DFT results

Compound; Symmetry; Method; Result
C3GeSi6; No. 160; DFT-r2SCAN; volume 14.0 Å³ per atom
Co3Ge; Pm-3m; DFT-HSE06; "density of states within about 0.4 eV of the Fermi level 0.266 states/eV per atom; spin polarisation near the Fermi level 0.50 %; largest spin moment on one atom 1.798 μB"